Relaxed structures from a DFT study of Al(CH3CH(CH2)CH3)3 adsorbed on Al-terminated RuAl(100) precovered with 13.6 O per nm²

They can include metastable forms and reference structures, such as a clean host or a free molecule. Learned potentials proposed many of the starting structures, and made any amorphous part.

A slab (Al72O22Ru54), relaxed in rev-vdW-DF2 with the first 72 atoms held:
148
Lattice="12.6974 0 0 0 12.6974 0 0 0 25" pbc="T T F"
Al 0 0 6
Al 4.233 0 6
Al 8.465 0 6
Al 2.116 2.116 6
Al 6.349 2.116 6
Al 10.581 2.116 6
Al 0 4.233 6
Al 4.233 4.233 6
Al 8.465 4.233 6
Al 2.116 6.349 6
Al 6.349 6.349 6
Al 10.581 6.349 6
Al 0 8.465 6
Al 4.233 8.465 6
Al 8.465 8.465 6
Al 2.116 10.581 6
Al 6.349 10.581 6
Al 10.581 10.581 6
Ru 2.116 0 7.496
Ru 6.349 0 7.496
Ru 10.581 0 7.496
Ru 0 2.116 7.496
Ru 4.233 2.116 7.496
Ru 8.465 2.116 7.496
Ru 2.116 4.233 7.496
Ru 6.349 4.233 7.496
Ru 10.581 4.233 7.496
Ru 0 6.349 7.496
Ru 4.233 6.349 7.496
Ru 8.465 6.349 7.496
Ru 2.116 8.465 7.496
Ru 6.349 8.465 7.496
Ru 10.581 8.465 7.496
Ru 0 10.581 7.496
Ru 4.233 10.581 7.496
Ru 8.465 10.581 7.496
Al 0 0 8.993
Al 4.233 0 8.993
Al 8.465 0 8.993
Al 2.116 2.116 8.993
Al 6.349 2.116 8.993
Al 10.581 2.116 8.993
Al 0 4.233 8.993
Al 4.233 4.233 8.993
Al 8.465 4.233 8.993
Al 2.116 6.349 8.993
Al 6.349 6.349 8.993
Al 10.581 6.349 8.993
Al 0 8.465 8.993
Al 4.233 8.465 8.993
Al 8.465 8.465 8.993
Al 2.116 10.581 8.993
Al 6.349 10.581 8.993
Al 10.581 10.581 8.993
Ru 2.116 0 10.489
Ru 6.349 0 10.489
Ru 10.581 0 10.489
Ru 0 2.116 10.489
Ru 4.233 2.116 10.489
Ru 8.465 2.116 10.489
Ru 2.116 4.233 10.489
Ru 6.349 4.233 10.489
Ru 10.581 4.233 10.489
Ru 0 6.349 10.489
Ru 4.233 6.349 10.489
Ru 8.465 6.349 10.489
Ru 2.116 8.465 10.489
Ru 6.349 8.465 10.489
Ru 10.581 8.465 10.489
Ru 0 10.581 10.489
Ru 4.233 10.581 10.489
Ru 8.465 10.581 10.489
Al 12.568 0.022 11.878
Al 6.336 2.06 11.904
Al 10.535 2.109 11.914
Al 2.153 2.159 11.95
Al 4.215 4.225 11.858
Al 8.535 8.447 11.921
Al 6.33 10.524 11.936
Al 8.388 4.257 12.003
Al 12.68 4.281 11.987
Al 6.396 6.312 12.03
Al 10.577 6.342 11.973
Al 2.117 6.38 11.954
Al 4.359 8.377 12.048
Al 0.063 8.51 11.962
Al 2.194 10.592 11.956
Al 10.585 10.656 11.976
Al 8.453 12.657 12.018
Al 4.077 12.688 12.059
Ru 10.684 8.516 13.347
Ru 0.037 2.125 13.374
Ru 8.355 2.095 13.389
Ru 4.252 2.191 13.359
Ru 6.222 4.094 13.448
Ru 10.521 4.157 13.36
Ru 2.125 4.326 13.388
Ru 2.228 8.499 13.434
Ru 8.444 10.547 13.445
Ru 6.179 12.586 13.382
Ru 1.709 0.127 13.549
Ru 4.218 6.155 13.457
Ru 8.564 6.369 13.483
Ru 12.656 6.403 13.495
Ru 6.651 8.426 13.523
Ru 4.265 10.453 13.47
Ru 0.168 10.744 13.455
Ru 10.533 0.195 13.551
Al 10.709 10.7 14.664
O 1.123 7.471 14.974
Al 6.191 1.638 15.105
Al 0.253 4.407 15.149
Al 4.712 8.338 15.085
O 5.131 3.032 15.239
Al 9.031 8.493 15.247
Al 0.021 8.915 15.223
O 7.586 9.574 15.192
Al 10.922 2.425 15.297
Al 3.54 0.393 15.373
Al 8.106 3.774 15.426
Al 10.294 5.707 15.372
O 6.155 7.403 15.433
Al 8.674 0.314 15.514
Al 3.473 3.704 15.542
Al 2.652 6.523 15.484
O 5.335 0.127 15.629
Al 6.043 5.657 15.556
Al 6.436 11.073 15.567
O 9.897 3.928 15.749
O 1.929 4.795 15.739
O 11.994 5.808 15.676
O 10.789 9.146 15.704
O 10.335 0.845 15.762
O 7.824 1.97 15.755
O 4.239 5.446 15.779
O 9.044 6.838 15.794
O 4.876 10.06 15.756
Al 0.969 11.584 15.931
Al 1.073 1.612 15.986
O 12.525 2.904 16.07
Al 2.959 9.878 16.09
O 2.82 2.049 16.184
O 2.81 11.662 16.241
O 3.346 8.076 16.263
O 1.106 9.82 16.398
O 7.723 11.909 16.422
O 7.134 4.713 16.49
O 0.426 0.254 16.805

A slab (Al72O22Ru54), relaxed in rev-vdW-DF2 with the first 72 atoms held:
148
Lattice="12.6974 0 0 0 12.6974 0 0 0 25" pbc="T T F"
Al 0 0 6
Al 4.233 0 6
Al 8.465 0 6
Al 2.116 2.116 6
Al 6.349 2.116 6
Al 10.581 2.116 6
Al 0 4.233 6
Al 4.233 4.233 6
Al 8.465 4.233 6
Al 2.116 6.349 6
Al 6.349 6.349 6
Al 10.581 6.349 6
Al 0 8.465 6
Al 4.233 8.465 6
Al 8.465 8.465 6
Al 2.116 10.581 6
Al 6.349 10.581 6
Al 10.581 10.581 6
Ru 2.116 0 7.496
Ru 6.349 0 7.496
Ru 10.581 0 7.496
Ru 0 2.116 7.496
Ru 4.233 2.116 7.496
Ru 8.465 2.116 7.496
Ru 2.116 4.233 7.496
Ru 6.349 4.233 7.496
Ru 10.581 4.233 7.496
Ru 0 6.349 7.496
Ru 4.233 6.349 7.496
Ru 8.465 6.349 7.496
Ru 2.116 8.465 7.496
Ru 6.349 8.465 7.496
Ru 10.581 8.465 7.496
Ru 0 10.581 7.496
Ru 4.233 10.581 7.496
Ru 8.465 10.581 7.496
Al 0 0 8.993
Al 4.233 0 8.993
Al 8.465 0 8.993
Al 2.116 2.116 8.993
Al 6.349 2.116 8.993
Al 10.581 2.116 8.993
Al 0 4.233 8.993
Al 4.233 4.233 8.993
Al 8.465 4.233 8.993
Al 2.116 6.349 8.993
Al 6.349 6.349 8.993
Al 10.581 6.349 8.993
Al 0 8.465 8.993
Al 4.233 8.465 8.993
Al 8.465 8.465 8.993
Al 2.116 10.581 8.993
Al 6.349 10.581 8.993
Al 10.581 10.581 8.993
Ru 2.116 0 10.489
Ru 6.349 0 10.489
Ru 10.581 0 10.489
Ru 0 2.116 10.489
Ru 4.233 2.116 10.489
Ru 8.465 2.116 10.489
Ru 2.116 4.233 10.489
Ru 6.349 4.233 10.489
Ru 10.581 4.233 10.489
Ru 0 6.349 10.489
Ru 4.233 6.349 10.489
Ru 8.465 6.349 10.489
Ru 2.116 8.465 10.489
Ru 6.349 8.465 10.489
Ru 10.581 8.465 10.489
Ru 0 10.581 10.489
Ru 4.233 10.581 10.489
Ru 8.465 10.581 10.489
Al 6.355 2.098 11.918
Al 10.58 2.082 11.949
Al 4.234 4.248 11.889
Al 12.686 4.289 11.948
Al 10.56 6.35 11.943
Al 6.332 10.585 11.857
Al 4.168 0.03 11.97
Al 2.131 2.112 12.016
Al 8.437 4.25 11.96
Al 2.136 6.369 11.951
Al 6.4 6.377 11.989
Al 4.306 8.37 11.975
Al 8.528 8.445 11.961
Al 12.694 8.51 11.995
Al 2.062 10.621 11.992
Al 10.502 10.592 12.023
Al 8.481 12.634 11.999
Al 12.688 0.043 12.058
Ru 8.43 2.06 13.347
Ru 4.292 2.231 13.347
Ru 0.005 2.259 13.405
Ru 6.366 4.203 13.389
Ru 10.542 4.227 13.352
Ru 2.094 4.336 13.405
Ru 4.293 6.183 13.433
Ru 2.258 8.503 13.398
Ru 6.421 8.584 13.396
Ru 4.243 10.488 13.357
Ru 6.223 12.614 13.379
Ru 8.497 6.358 13.478
Ru 12.663 6.377 13.456
Ru 10.621 8.308 13.548
Ru 8.248 10.558 13.452
Ru 12.592 10.604 13.494
Ru 2.137 12.683 13.509
Ru 10.547 0.086 13.597
Al 10.478 10.512 14.816
Al 6.297 1.864 14.987
O 1.27 7.406 15.007
Al 8.341 3.811 15.115
Al 10.897 2.438 15.191
Al 0.368 8.933 15.165
O 7.1 9.588 15.248
Al 0.31 4.656 15.389
Al 10.48 5.818 15.368
Al 6.096 5.956 15.402
Al 8.731 0.347 15.544
Al 3.762 0.852 15.476
Al 2.848 6.616 15.485
O 5.513 0.213 15.588
O 4.798 2.581 15.559
Al 3.441 3.748 15.569
Al 8.209 8.133 15.553
O 9.788 9.04 15.569
Al 0.894 11.556 15.648
O 2.818 11.929 15.565
O 7.943 2.013 15.681
O 10.014 3.975 15.709
O 6.842 4.425 15.714
O 4.348 5.498 15.69
O 8.906 6.493 15.693
Al 5.357 8.622 15.728
O 10.399 0.861 15.751
O 12.547 2.943 15.83
O 2.027 4.913 15.844
Al 6.383 11.283 15.757
Al 0.989 1.57 15.855
Al 3.145 10.02 15.856
O 3.616 8.175 16.105
O 12.002 5.848 16.172
O 2.603 2.124 16.25
O 6.536 7.414 16.342
O 1.393 9.918 16.346
O 4.916 10.302 16.291
O 7.867 11.883 16.46
O 0.411 0.17 16.635

A slab (Al72O22Ru54), relaxed in rev-vdW-DF2 with the first 72 atoms held:
148
Lattice="12.6974 0 0 0 12.6974 0 0 0 25" pbc="T T F"
Al 0 0 6
Al 4.233 0 6
Al 8.465 0 6
Al 2.116 2.116 6
Al 6.349 2.116 6
Al 10.581 2.116 6
Al 0 4.233 6
Al 4.233 4.233 6
Al 8.465 4.233 6
Al 2.116 6.349 6
Al 6.349 6.349 6
Al 10.581 6.349 6
Al 0 8.465 6
Al 4.233 8.465 6
Al 8.465 8.465 6
Al 2.116 10.581 6
Al 6.349 10.581 6
Al 10.581 10.581 6
Ru 2.116 0 7.496
Ru 6.349 0 7.496
Ru 10.581 0 7.496
Ru 0 2.116 7.496
Ru 4.233 2.116 7.496
Ru 8.465 2.116 7.496
Ru 2.116 4.233 7.496
Ru 6.349 4.233 7.496
Ru 10.581 4.233 7.496
Ru 0 6.349 7.496
Ru 4.233 6.349 7.496
Ru 8.465 6.349 7.496
Ru 2.116 8.465 7.496
Ru 6.349 8.465 7.496
Ru 10.581 8.465 7.496
Ru 0 10.581 7.496
Ru 4.233 10.581 7.496
Ru 8.465 10.581 7.496
Al 0 0 8.993
Al 4.233 0 8.993
Al 8.465 0 8.993
Al 2.116 2.116 8.993
Al 6.349 2.116 8.993
Al 10.581 2.116 8.993
Al 0 4.233 8.993
Al 4.233 4.233 8.993
Al 8.465 4.233 8.993
Al 2.116 6.349 8.993
Al 6.349 6.349 8.993
Al 10.581 6.349 8.993
Al 0 8.465 8.993
Al 4.233 8.465 8.993
Al 8.465 8.465 8.993
Al 2.116 10.581 8.993
Al 6.349 10.581 8.993
Al 10.581 10.581 8.993
Ru 2.116 0 10.489
Ru 6.349 0 10.489
Ru 10.581 0 10.489
Ru 0 2.116 10.489
Ru 4.233 2.116 10.489
Ru 8.465 2.116 10.489
Ru 2.116 4.233 10.489
Ru 6.349 4.233 10.489
Ru 10.581 4.233 10.489
Ru 0 6.349 10.489
Ru 4.233 6.349 10.489
Ru 8.465 6.349 10.489
Ru 2.116 8.465 10.489
Ru 6.349 8.465 10.489
Ru 10.581 8.465 10.489
Ru 0 10.581 10.489
Ru 4.233 10.581 10.489
Ru 8.465 10.581 10.489
Al 12.581 0.017 11.875
Al 6.32 2.086 11.908
Al 10.571 2.115 11.908
Al 2.154 2.189 11.931
Al 4.227 4.251 11.898
Al 8.507 8.459 11.933
Al 6.352 10.534 11.895
Al 8.406 4.264 12.025
Al 12.694 4.27 11.99
Al 6.403 6.335 12.035
Al 10.586 6.34 11.982
Al 2.129 6.378 11.957
Al 4.315 8.38 12.01
Al 0.043 8.508 11.967
Al 2.197 10.62 11.983
Al 10.567 10.653 11.991
Al 8.471 12.581 12.006
Al 4.093 12.673 12.036
Ru 8.377 1.994 13.309
Ru 4.238 2.147 13.339
Ru 0.061 2.105 13.43
Ru 10.551 4.158 13.375
Ru 2.122 4.345 13.4
Ru 2.193 8.532 13.394
Ru 10.652 8.504 13.357
Ru 0.119 10.748 13.438
Ru 6.186 12.575 13.375
Ru 6.249 4.101 13.482
Ru 4.277 6.212 13.459
Ru 8.555 6.444 13.485
Ru 12.675 6.398 13.507
Ru 6.485 8.479 13.492
Ru 4.365 10.405 13.484
Ru 8.391 10.5 13.492
Ru 1.701 0.239 13.551
Ru 10.564 0.227 13.587
Al 10.67 10.693 14.672
Al 6.282 1.691 15.043
O 1.155 7.522 14.967
Al 8.431 3.627 15.113
O 5.117 2.999 15.182
Al 0.327 4.44 15.24
Al 0.005 8.934 15.213
Al 8.986 8.502 15.301
O 7.467 9.496 15.281
Al 3.632 0.531 15.358
Al 11.115 2.468 15.429
Al 10.341 5.737 15.359
Al 2.734 6.627 15.441
Al 3.515 3.763 15.498
O 7.16 4.727 15.458
Al 6.049 6.028 15.535
O 5.425 0.195 15.64
Al 8.775 0.363 15.586
Al 6.497 11.174 15.602
O 2.006 4.887 15.74
O 4.306 5.502 15.67
O 12.044 5.862 15.655
O 10.769 9.148 15.723
O 10.425 0.911 15.808
O 7.889 1.985 15.782
O 9.066 6.83 15.807
Al 5.202 8.444 15.768
Al 2.972 9.92 15.812
O 10.03 3.947 15.853
O 4.948 10.205 15.884
Al 0.95 11.647 15.869
O 2.814 11.734 15.973
Al 1.131 1.707 16.105
O 2.88 2.114 16.226
O 3.435 8.169 16.184
O 12.629 3.026 16.309
O 1.135 9.885 16.309
O 7.848 11.904 16.442
O 6.184 7.34 16.63
O 0.507 0.293 16.836

A slab (Al72O22Ru54), relaxed in rev-vdW-DF2 with the first 72 atoms held:
148
Lattice="12.6974 0 0 0 12.6974 0 0 0 25" pbc="T T F"
Al 0 0 6
Al 4.233 0 6
Al 8.465 0 6
Al 2.116 2.116 6
Al 6.349 2.116 6
Al 10.581 2.116 6
Al 0 4.233 6
Al 4.233 4.233 6
Al 8.465 4.233 6
Al 2.116 6.349 6
Al 6.349 6.349 6
Al 10.581 6.349 6
Al 0 8.465 6
Al 4.233 8.465 6
Al 8.465 8.465 6
Al 2.116 10.581 6
Al 6.349 10.581 6
Al 10.581 10.581 6
Ru 2.116 0 7.496
Ru 6.349 0 7.496
Ru 10.581 0 7.496
Ru 0 2.116 7.496
Ru 4.233 2.116 7.496
Ru 8.465 2.116 7.496
Ru 2.116 4.233 7.496
Ru 6.349 4.233 7.496
Ru 10.581 4.233 7.496
Ru 0 6.349 7.496
Ru 4.233 6.349 7.496
Ru 8.465 6.349 7.496
Ru 2.116 8.465 7.496
Ru 6.349 8.465 7.496
Ru 10.581 8.465 7.496
Ru 0 10.581 7.496
Ru 4.233 10.581 7.496
Ru 8.465 10.581 7.496
Al 0 0 8.993
Al 4.233 0 8.993
Al 8.465 0 8.993
Al 2.116 2.116 8.993
Al 6.349 2.116 8.993
Al 10.581 2.116 8.993
Al 0 4.233 8.993
Al 4.233 4.233 8.993
Al 8.465 4.233 8.993
Al 2.116 6.349 8.993
Al 6.349 6.349 8.993
Al 10.581 6.349 8.993
Al 0 8.465 8.993
Al 4.233 8.465 8.993
Al 8.465 8.465 8.993
Al 2.116 10.581 8.993
Al 6.349 10.581 8.993
Al 10.581 10.581 8.993
Ru 2.116 0 10.489
Ru 6.349 0 10.489
Ru 10.581 0 10.489
Ru 0 2.116 10.489
Ru 4.233 2.116 10.489
Ru 8.465 2.116 10.489
Ru 2.116 4.233 10.489
Ru 6.349 4.233 10.489
Ru 10.581 4.233 10.489
Ru 0 6.349 10.489
Ru 4.233 6.349 10.489
Ru 8.465 6.349 10.489
Ru 2.116 8.465 10.489
Ru 6.349 8.465 10.489
Ru 10.581 8.465 10.489
Ru 0 10.581 10.489
Ru 4.233 10.581 10.489
Ru 8.465 10.581 10.489
Al 12.568 0.022 11.878
Al 6.336 2.06 11.905
Al 10.534 2.109 11.914
Al 4.215 4.224 11.858
Al 8.536 8.448 11.921
Al 6.33 10.525 11.937
Al 2.153 2.158 11.95
Al 8.387 4.257 12.003
Al 12.681 4.282 11.986
Al 6.396 6.313 12.03
Al 10.577 6.344 11.972
Al 2.117 6.38 11.954
Al 4.358 8.377 12.048
Al 0.063 8.51 11.962
Al 2.195 10.591 11.956
Al 10.585 10.656 11.976
Al 8.453 12.658 12.019
Al 4.077 12.688 12.059
Ru 10.685 8.516 13.348
Ru 0.037 2.127 13.371
Ru 8.355 2.096 13.39
Ru 4.252 2.191 13.359
Ru 6.22 4.094 13.447
Ru 10.521 4.158 13.359
Ru 2.125 4.325 13.387
Ru 2.228 8.498 13.434
Ru 8.445 10.547 13.446
Ru 6.178 12.586 13.384
Ru 10.535 0.193 13.549
Ru 4.217 6.155 13.456
Ru 8.565 6.372 13.482
Ru 12.656 6.402 13.495
Ru 6.65 8.428 13.522
Ru 4.266 10.453 13.47
Ru 0.168 10.744 13.455
Ru 1.711 0.124 13.55
Al 10.71 10.7 14.665
O 1.124 7.469 14.976
Al 6.191 1.637 15.107
Al 0.252 4.408 15.149
Al 4.711 8.338 15.084
O 5.13 3.031 15.241
Al 9.032 8.494 15.247
Al 0.022 8.914 15.223
O 7.586 9.572 15.194
Al 10.918 2.424 15.291
Al 3.539 0.393 15.375
Al 8.106 3.775 15.425
Al 10.295 5.708 15.373
O 6.154 7.403 15.431
Al 8.674 0.313 15.509
Al 3.472 3.703 15.543
Al 2.652 6.522 15.485
O 5.334 0.128 15.63
Al 6.042 5.657 15.558
Al 6.436 11.072 15.567
O 9.896 3.929 15.747
O 1.929 4.793 15.74
O 11.995 5.808 15.68
O 10.79 9.146 15.705
O 10.335 0.844 15.761
O 7.824 1.97 15.753
O 4.238 5.445 15.78
O 9.043 6.838 15.793
O 4.877 10.059 15.757
Al 0.971 11.584 15.931
Al 1.071 1.61 15.983
O 12.523 2.902 16.062
Al 2.96 9.877 16.095
O 2.818 2.048 16.184
O 2.812 11.661 16.244
O 3.345 8.076 16.264
O 1.108 9.819 16.399
O 7.723 11.91 16.421
O 7.134 4.714 16.49
O 0.427 0.252 16.805

A slab (Al73C12H27O22Ru54), relaxed in rev-vdW-DF2 with the first 72 atoms held:
188
Lattice="12.6974 0 0 0 12.6974 0 0 0 30" pbc="T T F"
Al 0 0 6
Al 4.233 0 6
Al 8.465 0 6
Al 2.116 2.116 6
Al 6.349 2.116 6
Al 10.581 2.116 6
Al 0 4.233 6
Al 4.233 4.233 6
Al 8.465 4.233 6
Al 2.116 6.349 6
Al 6.349 6.349 6
Al 10.581 6.349 6
Al 0 8.465 6
Al 4.233 8.465 6
Al 8.465 8.465 6
Al 2.116 10.581 6
Al 6.349 10.581 6
Al 10.581 10.581 6
Ru 2.116 0 7.496
Ru 6.349 0 7.496
Ru 10.581 0 7.496
Ru 0 2.116 7.496
Ru 4.233 2.116 7.496
Ru 8.465 2.116 7.496
Ru 2.116 4.233 7.496
Ru 6.349 4.233 7.496
Ru 10.581 4.233 7.496
Ru 0 6.349 7.496
Ru 4.233 6.349 7.496
Ru 8.465 6.349 7.496
Ru 2.116 8.465 7.496
Ru 6.349 8.465 7.496
Ru 10.581 8.465 7.496
Ru 0 10.581 7.496
Ru 4.233 10.581 7.496
Ru 8.465 10.581 7.496
Al 0 0 8.993
Al 4.233 0 8.993
Al 8.465 0 8.993
Al 2.116 2.116 8.993
Al 6.349 2.116 8.993
Al 10.581 2.116 8.993
Al 0 4.233 8.993
Al 4.233 4.233 8.993
Al 8.465 4.233 8.993
Al 2.116 6.349 8.993
Al 6.349 6.349 8.993
Al 10.581 6.349 8.993
Al 0 8.465 8.993
Al 4.233 8.465 8.993
Al 8.465 8.465 8.993
Al 2.116 10.581 8.993
Al 6.349 10.581 8.993
Al 10.581 10.581 8.993
Ru 2.116 0 10.489
Ru 6.349 0 10.489
Ru 10.581 0 10.489
Ru 0 2.116 10.489
Ru 4.233 2.116 10.489
Ru 8.465 2.116 10.489
Ru 2.116 4.233 10.489
Ru 6.349 4.233 10.489
Ru 10.581 4.233 10.489
Ru 0 6.349 10.489
Ru 4.233 6.349 10.489
Ru 8.465 6.349 10.489
Ru 2.116 8.465 10.489
Ru 6.349 8.465 10.489
Ru 10.581 8.465 10.489
Ru 0 10.581 10.489
Ru 4.233 10.581 10.489
Ru 8.465 10.581 10.489
Al 6.37 2.071 11.868
Al 8.505 4.239 11.932
Al 2.097 10.553 11.934
Al 10.594 10.613 11.923
Al 4.225 12.696 11.95
Al 12.662 12.686 11.929
Al 8.46 0.037 11.979
Al 10.529 2.112 11.985
Al 2.165 2.176 12.041
Al 0.008 4.25 11.984
Al 4.268 4.232 12.005
Al 6.357 6.251 12.013
Al 10.604 6.338 11.971
Al 2.146 6.41 11.976
Al 8.407 8.433 11.999
Al 0.054 8.458 11.971
Al 4.209 8.452 11.961
Al 6.312 10.567 12.017
Ru 10.595 8.514 13.323
Ru 8.48 10.594 13.348
Ru 2.064 12.681 13.341
Ru 6.327 0.016 13.421
Ru 4.395 2.079 13.433
Ru 12.667 2.098 13.355
Ru 10.609 4.22 13.432
Ru 2.131 4.365 13.427
Ru 6.253 8.373 13.403
Ru 4.145 10.608 13.418
Ru 12.694 10.577 13.4
Ru 10.581 12.678 13.42
Ru 8.337 2.232 13.515
Ru 6.464 3.998 13.49
Ru 8.495 6.266 13.457
Ru 0.018 6.383 13.452
Ru 2.176 8.496 13.482
Ru 4.299 6.295 13.56
Al 8.384 12.595 15.047
Al 12.646 0.076 15.063
Al 10.627 2.165 15.086
Al 12.499 8.527 15.069
Al 10.452 10.58 15.073
Al 1.966 10.727 15.078
Al 1.942 6.603 15.238
O 5.404 7.371 15.224
Al 3.708 3.624 15.259
O 3.147 5.298 15.32
Al 7.02 6.623 15.395
Al 3.019 0.961 15.507
O 9.012 1.509 15.509
O 5.319 2.91 15.472
Al 9.557 7.556 15.483
Al 4.421 8.904 15.453
Al 7.389 9.559 15.473
Al 0.916 3.156 15.594
Al 9.031 4.962 15.569
O 6.678 0.05 15.685
O 12.359 1.808 15.68
O 10.457 3.858 15.712
O 2.809 8.1 15.652
O 10.764 8.892 15.703
O 0.457 10.049 15.681
O 3.624 10.583 15.684
O 8.687 10.858 15.687
Al 5.169 11.599 15.716
O 11.085 12.137 15.651
O 1.642 12.486 15.7
O 0.202 6.899 15.78
Al 11.759 5.369 15.925
O 2.532 2.561 16.186
O 7.982 8.047 16.226
O 5.865 9.997 16.259
Al 5.85 1.5 16.446
O 10.236 6.194 16.393
O 4.39 0.381 16.49
O 0.358 4.439 16.577
O 7.518 5.26 16.603
H 4.657 5.516 17.265
H 7.729 2.386 17.923
C 6.688 2.071 18.137
H 5.182 6.938 18.135
H 7.201 11.976 18.077
C 5.063 5.836 18.244
Al 6.942 5.212 18.296
H 6.122 2.974 18.467
H 3.407 3.621 18.516
H 8.604 0.157 18.728
H 10.246 6.582 18.679
H 7.936 7.759 18.871
H 3.066 6.067 19.007
C 7.571 12.533 18.951
C 6.693 1.044 19.293
C 4.002 5.57 19.33
H 5.656 0.684 19.434
C 3.685 4.081 19.478
H 8.932 4.294 19.678
C 8.164 5.071 19.833
C 10.25 6.532 19.778
H 7.615 11.827 19.794
H 4.55 3.532 19.887
C 7.997 7.626 19.969
H 10.878 5.677 20.074
H 2.842 3.925 20.168
H 10.726 7.45 20.157
C 8.829 6.387 20.322
H 6.974 7.562 20.368
H 8.454 8.546 20.369
H 8.19 2.025 20.537
C 7.153 1.66 20.617
H 7.513 4.673 20.634
H 4.578 7.257 20.596
C 4.392 6.176 20.679
H 6.519 2.51 20.91
H 5.307 5.705 21.076
H 7.118 0.919 21.431
H 3.594 6.027 21.423
H 8.898 6.339 21.424

A slab (Al73C12H27O22Ru54), relaxed in rev-vdW-DF2 with the first 72 atoms held:
188
Lattice="12.6974 0 0 0 12.6974 0 0 0 30" pbc="T T F"
Al 0 0 6
Al 4.233 0 6
Al 8.465 0 6
Al 2.116 2.116 6
Al 6.349 2.116 6
Al 10.581 2.116 6
Al 0 4.233 6
Al 4.233 4.233 6
Al 8.465 4.233 6
Al 2.116 6.349 6
Al 6.349 6.349 6
Al 10.581 6.349 6
Al 0 8.465 6
Al 4.233 8.465 6
Al 8.465 8.465 6
Al 2.116 10.581 6
Al 6.349 10.581 6
Al 10.581 10.581 6
Ru 2.116 0 7.496
Ru 6.349 0 7.496
Ru 10.581 0 7.496
Ru 0 2.116 7.496
Ru 4.233 2.116 7.496
Ru 8.465 2.116 7.496
Ru 2.116 4.233 7.496
Ru 6.349 4.233 7.496
Ru 10.581 4.233 7.496
Ru 0 6.349 7.496
Ru 4.233 6.349 7.496
Ru 8.465 6.349 7.496
Ru 2.116 8.465 7.496
Ru 6.349 8.465 7.496
Ru 10.581 8.465 7.496
Ru 0 10.581 7.496
Ru 4.233 10.581 7.496
Ru 8.465 10.581 7.496
Al 0 0 8.993
Al 4.233 0 8.993
Al 8.465 0 8.993
Al 2.116 2.116 8.993
Al 6.349 2.116 8.993
Al 10.581 2.116 8.993
Al 0 4.233 8.993
Al 4.233 4.233 8.993
Al 8.465 4.233 8.993
Al 2.116 6.349 8.993
Al 6.349 6.349 8.993
Al 10.581 6.349 8.993
Al 0 8.465 8.993
Al 4.233 8.465 8.993
Al 8.465 8.465 8.993
Al 2.116 10.581 8.993
Al 6.349 10.581 8.993
Al 10.581 10.581 8.993
Ru 2.116 0 10.489
Ru 6.349 0 10.489
Ru 10.581 0 10.489
Ru 0 2.116 10.489
Ru 4.233 2.116 10.489
Ru 8.465 2.116 10.489
Ru 2.116 4.233 10.489
Ru 6.349 4.233 10.489
Ru 10.581 4.233 10.489
Ru 0 6.349 10.489
Ru 4.233 6.349 10.489
Ru 8.465 6.349 10.489
Ru 2.116 8.465 10.489
Ru 6.349 8.465 10.489
Ru 10.581 8.465 10.489
Ru 0 10.581 10.489
Ru 4.233 10.581 10.489
Ru 8.465 10.581 10.489
Al 6.418 6.358 11.875
Al 4.21 8.507 11.92
Al 10.544 10.591 11.925
Al 8.47 12.661 11.92
Al 4.193 0.029 12.021
Al 12.688 0.056 11.959
Al 2.076 2.141 11.972
Al 6.291 2.135 12.007
Al 10.635 2.111 11.958
Al 0.024 4.201 11.969
Al 8.498 4.231 11.971
Al 4.206 4.286 11.964
Al 10.61 6.31 12.019
Al 2.212 6.368 12.02
Al 0.042 8.407 12.011
Al 8.417 8.467 11.991
Al 6.343 10.536 11.987
Al 2.118 10.598 11.966
Ru 8.478 2.061 13.324
Ru 10.563 8.481 13.344
Ru 12.648 10.597 13.324
Ru 2.03 0.016 13.445
Ru 4.127 2.23 13.406
Ru 10.598 4.149 13.447
Ru 6.345 4.338 13.407
Ru 0.109 6.253 13.402
Ru 8.455 6.339 13.437
Ru 4.222 10.588 13.439
Ru 8.478 10.605 13.434
Ru 6.361 12.679 13.355
Ru 10.574 12.695 13.387
Ru 0.035 2.161 13.517
Ru 4.497 6.439 13.491
Ru 2.213 8.506 13.499
Ru 2.187 4.313 13.572
Ru 6.162 8.288 13.553
Al 10.398 1.986 15.062
Al 8.578 8.399 15.051
Al 10.543 10.472 15.079
Al 6.228 10.706 15.074
Al 12.547 12.527 15.062
Al 8.33 12.674 15.092
O 3.266 3.25 15.221
O 1.121 5.436 15.193
O 6.962 9.102 15.394
Al 5.263 1.039 15.481
Al 2.188 1.813 15.473
Al 7.45 3.03 15.471
Al 4.876 3.976 15.468
Al 12.38 4.352 15.505
Al 1.865 7.042 15.525
Al 11.597 7.393 15.473
Al 0.881 9.586 15.511
O 0.614 2.765 15.591
Al 6.948 5.699 15.613
O 1.459 0.137 15.739
O 11.036 0.475 15.691
O 8.642 1.672 15.678
O 10.695 3.597 15.742
O 8.477 6.713 15.717
O 10.305 8.71 15.685
Al 3.487 9.07 15.694
O 12.228 10.782 15.683
O 8.985 11.117 15.659
O 6.567 12.432 15.704
Al 9.639 5.156 15.799
O 4.558 10.562 15.77
Al 3.021 11.777 15.821
O 5.874 2.562 16.192
O 5.331 5.482 16.241
O 0.392 8.008 16.212
O 3.732 0.668 16.27
O 11.232 5.861 16.269
O 8.103 4.407 16.372
O 2.231 10.287 16.413
O 3.171 7.593 16.683
H 2.294 4.981 17.275
H 6.277 7.732 17.366
H 3.628 3.008 17.872
H 7.695 8.395 18.223
C 2.072 5.323 18.308
H 0.989 5.572 18.315
C 6.844 7.699 18.311
H 7.244 6.68 18.446
H 1.179 8.814 18.365
H 4.891 9.672 18.394
Al 3.048 7.102 18.526
C 3.636 3.409 18.899
H 4.489 4.102 18.975
H 1.508 3.364 19.053
C 2.315 4.106 19.232
C 1.856 8.644 19.217
H 2.562 9.494 19.246
C 5.461 9.529 19.33
H 6.318 10.222 19.306
H 5.168 6.053 19.508
H 11.904 7.925 19.52
C 5.923 8.076 19.47
H 3.827 2.559 19.572
C 4.763 7.078 19.598
H 4.805 9.827 20.162
H 0.157 6.616 20.252
C 12.53 7.659 20.387
H 6.534 8.023 20.394
C 1.035 8.599 20.505
H 4.354 7.146 20.625
C 2.264 4.458 20.72
H 0.62 9.62 20.654
H 1.315 4.942 20.992
H 3.085 5.142 20.989
H 2.369 3.554 21.342
H 11.9 7.701 21.289
H 2.256 7.26 21.721
C 1.868 8.289 21.751
H 2.729 8.971 21.835
H 1.265 8.391 22.667
